the (02-21) LaMg2Ni9 surface (R-3m, no. 166) was studied in r2SCAN, where its surface energy equals 1.77 J/m2.